Calculated properties

Al2CO (P-4m2)
functional: LC-ωPBE
calculated E_g: 7.02 eV

CrW2 (C2/m)
functional: PBEsol
formation energy per atom: 0.08 eV/atom

BN (F-43m), +1.2% uniaxial strain along [111]
functional: CHGNet 0.3.0 (machine-learned potential)
strain-induced change in total energy: 1.439 meV atom⁻¹
σ_uniaxial (tensile > 0): 6.758 GPa

BaAg2Al (R-3m)
functional: PET-MAD-S 1.6 (machine-learned potential)
elastic constant C44: 12.62 GPa
ν (Hill average): 0.300
longitudinal acoustic velocity (polycrystalline average): 3.389 km/s
shear sound speed (polycrystalline): 1.813 km/s
elastic-constant Debye temperature T_D: 200.3 K

NiPtAg2O4 (P2/m), +1.5% uniaxial strain along [010]
functional: DSH
remark: doubtful: the k-points may have missed a band edge, or a crossing of bands
calculated E_g: 2.18 eV

WAl5 (R32), +2.4% uniaxial strain along [1-100]
functional: HISS
volume: 15.2 Å³ per atom

CsRbAgSb (Ama2), biaxial ε_∥ = +1.5%, (001) plane
functional: r2SCAN
volume: 41.4 Å³ per atom

PdPt2Bi2 (R-3m)
functional: r2SCAN
density of states within about 0.2 eV of the Fermi energy: 0.398 states/eV per atom

rocksalt PbS, [110]–[001] shear strain: +3%
functional: LDA
calculated E_g: 0.00 eV
observed: unstrained PbS (galena, Fm-3m): band gap = 0.4 eV

CaAg2GeS4 (I222)
functional: HSE06
calculated smallest direct gap: 1.745 eV

MgYNi2P2 (P-3m1)
functional: PBEsol
remark: doubtful: two programs disagree under PBEsol
free-carrier plasma energy in the c direction: 2.105 eV
ρλ along the c-axis: 43.22 10⁻¹⁶ Ω m²

MgTi5 (P-6m2), under 15 GPa pressure
functional: HSE06
calculated E_g: 0.00 eV

NaTlSe2S (Cm)
functional: SG4
G_VRH: 8.85 GPa
isotropic Young's modulus in the Voigt–Reuss–Hill (VRH) scheme: 23.31 GPa
ν (Hill average): 0.316
longitudinal acoustic velocity (polycrystalline average): 2.504 km/s
shear sound speed (polycrystalline): 1.298 km/s

Mn3HgS3Te (Pmm2)
functional: PBEsol
remark: not the ground state
volume: 23.7 Å³ per atom

RbNa2AuO2 (Pnnm)
functional: MACE-MPA-0 (machine-learned potential)
formation energy per atom: -1.17 eV/atom

CsMg4PAs2 (P4/mmm), biaxial ε_∥ = -1%, (100) plane
functional: HSE06
calculated E_g: 1.91 eV